DFT results

Formula; Symmetry; Functional; Result
AlLiO2; C2/c; HSE06; calculated band gap 8.27 eV
ZnTa2O6; P42/mnm; G0W0@r2SCAN (with r2SCAN's spin-orbit coupling added); "calculated least direct gap by G0W0 with spin-orbit coupling 4.77 eV; calculated excess of the least direct gap over the band gap by G0W0 with spin-orbit coupling 0.00 eV"